Simulation summary

With r2SCAN, we obtain for Ga at the Zn position (Ga_Zn) (site 3 of 3) in Sr-Zn compound Sr₅Zn₆ in C2/m, monoclinic (1 in 18) a density of states within about 0.4 eV of the Fermi level of 0.781 states/eV per atom.
With PBEsol, we obtain for the La-Y-Zn-In compound LaYZn₂In₂ in P3̄m1, trigonal a formation energy of -0.49 eV per atom.